We ran DD-RSH-CAM on a Bi-on-B substitution (Bi_{B}) in c-BN (remark: not converged with the cell's size) and found that its emission FWHM at 300 K for hole capture in charge state +1 is 0.67 eV.
We ran DD-PBE0 on HSE06 geometries on S on O's site in monoclinic ZrO2 in P21/c (charge -1, spin 1/2, on the O site with 3 Zr at a mean 2.09 Å, about C1 symmetry, nucleus: Zr with 7 O at 2.03 to 2.32 Å, 4.0 Å from the atom with the most spin) (remark: hardly checked against measurements for such a metal; the orbital term is left out, and may be large; the isotropic part lacks core polarization) and found that its ⁹¹Zr anisotropic hyperfine coupling constant b (A∥ = a + 2b) is 0.92 MHz.
When an F atom (bonded to Hf of the surface) of reacted NF3 (split into FNO (with O from the slab, with no bond to the surface) and 2 × F (on Hf)) on hydroxylated monoclinic HfO2(-111), with 2.3 terminal OH, 2.3 bridging OH and 2.3 H2O per nm² (coverage 0.76 per nm²) is calculated with PBEsol ΔSCF on r2SCAN+rVV10 geometries (remark: not checked against measurements; other products may be lower), the ΔBE(F 1s) vs. F bonded to N in NF3(g) is -6.18 eV.
We ran LDA + Kubo-Greenwood on PBEsol geometries on a random distribution of Ru on the Ir sublattice of Ir in Fm-3m, No. 225 (defect-to-lattice-site ratio 25.0:100, frozen ions, orientationally averaged) (remark: spin-orbit coupling, which is left out, would probably raise it) and found that its residual (zero-temperature) resistivity is 2.6 uOhm cm and its specific residual resistivity of the defects ρ_0/c is 0.10 μΩ cm per % of sites.
When Ca interstitial at the perfect 60° dislocation in Si in Fd-3m, No. 227 (Burgers vector 1/2⟨110⟩, line along ⟨110⟩, glide plane (111), core structure: glide set, with a 5/7 ring and its core atoms paired along the line, one defect per 15.4 Å of line) is calculated with HSE06 on r2SCAN geometries (remark: not checked against measurements), the equilibrium charge state q at the dislocation core for E_F = E_VBM + E_g/2 is 2 e, the equilibrium charge state q in the bulk for E_F = E_VBM + E_g/2 is 2 e and the Fermi level above the bulk VBM at which the defect in the bulk changes between charge states +2 and +1 is 0.92 eV.
When H2O2-mediated cleavage of the Ti–N bond in aqueous solution (O–O bond preserved, oxidised titanium nitride surface modelled as a Ti(OH)3-NH2 cluster) (microsolvated by 3 extra waters, 1 mol/L etchant, metal binds the entering ligand first) is calculated with r2SCAN-D4/SMD//B3LYP-D4 (remark: this method missed its lab check; in ωB97M-V/SMD it lies below a neighboring minimum, so is no barrier from that side; includes the metal's uptake of water; the metal may hold too few waters), the Gibbs energy ΔG of transition state 3 (hydrogen transfer step) with respect to infinitely separated reactants at 25 °C is -45.6 kJ mol⁻¹.
We ran PW6B95-D3(BJ)//ωB97X-D3(BJ) on the initial complex formed between In(CH3O)F2 and CH3OH in the gas phase before protolytic cleavage to In(CH3O)2F and HF (singlet state) (remark: not checked against measurements) and found that its enthalpy at 298 K with respect to the infinitely separated reactants is -90.4 kJ mol⁻¹.
We ran r2SCAN + T-matrix and Boltzmann transport on a Ta-on-Ga substitution (Ta_{Ga}) in zinc-blende GaAs in F-43m, No. 216 (net charge +1, 1 unpaired e⁻, 1E20 defects/cc, free-carrier scattering omitted) (remark: this method missed its lab check on dopants that give free carriers; the defect's scattering is probably a little low; leaves out scattering by the defect's spin or reorientation; the force constants are rough; sensitive to a small gap between the defect's levels) and found that its ⟨τ_ph-def⁻¹⟩ at 0.5 THz (IFC perturbation only) is 0.16 ns⁻¹, its ⟨τ_ph-def⁻¹⟩ at 1 THz (IFC perturbation only) is 4.9 ns⁻¹, its ⟨τ_ph-def⁻¹⟩ at 1.5 THz (IFC perturbation only) is 58 ns⁻¹, its ⟨τ_ph-def⁻¹⟩ at 2 THz (IFC perturbation only) is 59 ns⁻¹, its ⟨τ_ph-def⁻¹⟩ at 3 THz (IFC perturbation only) is 46 ns⁻¹ and its ⟨τ_ph-def⁻¹⟩ at 4 THz (IFC perturbation only) is 11 ns⁻¹.
We ran r2SCAN+rVV10 on interstitial Ni in cristobalite-like GeSe2 in I-42d (remark: a lower state may be missing) and found that its unpaired-spin count for q = +2 is 2, its unpaired-spin count for q = +1 is 1, its unpaired-spin count for q = 0 is 0.0, its unpaired-spin count for q = -1 is 1, its Ni site-projected magnetic moment inside the PAW augmentation sphere, defect charge +2 is 1.35 Bohr magnetons and its Ni site-projected magnetic moment inside the PAW augmentation sphere, defect charge +1 is 0.85 Bohr magnetons.
We ran r2SCAN meta-GGA on Si on Ga's site next to Si on Ga's site in zinc-blende GaP in F-43m (charge 0, Cs symmetry, local vibrational mode: the highest of 6, shared by the defect's Si and Si) (remark: the structure may be metastable in r2SCAN) and found that its proportion of the vibrational mode's kinetic energy carried by the defect Si with the smaller separation from its closest P is 0.40, its mode KE fraction on one P (2.26 Å from defect Si) is 0.30, its fraction of the mode's kinetic energy on the defect Si atom that is farther from its nearest P is 0.19, its fraction of the mode's kinetic energy on a P atom 2.27 Å from the defect's Si atom (larger fraction of 2 such atoms) is 0.04, its kinetic energy fraction of the mode localized on the smaller contributor of the 2 P neighbors at 2.27 Å from the defect Si is 0.04 and its angle between the vibrational displacement and a ⟨111⟩ axis for the defect Si whose nearest P is closer is 17 degrees.
When adsorbed atomic I on the (0001) surface of Ru in P63/mmc (unreconstructed, with the A step (close-packed, with a square microfacet), on the vicinal (01-19) surface with terraces 10.5 Å wide on average, between A and B steps in turn, one I per 8.1 Å of step) is calculated with r2SCAN+rVV10 on rescaled PBEsol geometries (remark: this method missed its lab check), the step-edge binding energy E_b (most favourable terrace site to most favourable step site, positive for attraction to the step) is 0.12 eV, the ΔE_step per unit step length (I, terrace → step) is -15 meV/Å, the base-10 logarithm of the occupation of the most favourable step site relative to the most favourable terrace site (dilute Boltzmann approximation, 25 °C) is 2.1, the base-10 logarithm of the occupation of the most favourable step site relative to the most favourable terrace site (dilute Boltzmann approximation, 200 °C) is 1.3 and the base-10 logarithm of the occupation of the most favourable step site relative to the most favourable terrace site (dilute Boltzmann approximation, 400 °C) is 0.9.
We ran r2SCAN on r2SCAN+rVV10 geometries on a surface Si atom (bonded to 3 N, and to C of the adsorbate; 0.2 Å below the adsorbate-free surface's top heavy atom) beside intact adsorbed Pt(MeCp)Me3 on adsorbate-free β-Si3N4(0001) (adsorbate coverage of 0.67 per nm²) (remark: the surface is metastable, as it has a lower form; partly dissociated, with a bond stretched by over 18%; at best metastable, as a reacted form is lower) and found that its ground-state QTAIM charge of Si is 2.99 e and its q_Bader(Si) with the core hole (hole charge included) is 2.64 e.